DFT results

compound	space group	case	functional	remark	log10 diffusivity (m²/s, T = 100 °C)	log10 diffusivity (m²/s, T = 400 °C)	log10 diffusivity (m²/s, T = 800 °C)	diffusion activation energy Q (from the slope of the Arrhenius plot at 400 °C) [eV]	log₁₀ of the diffusivity prefactor in m²/s at 400 °C
RuO2 (ruthenium oxide)	P42/mnm, no. 136	C_i diffusion, fastest direction: [001]	RPBE + harmonic transition-state theory on rescaled r2SCAN geometries and vibrations	not checked against measurements; run without spin, though r2SCAN would give the crystal moments; one hop wasn't confirmed by a DFT saddle, so a barrier may be higher; most of the impurity would be trapped at vacancies, so a measured diffusivity would be lower	-18.5	-13.4	-11.0	0.86	-7.0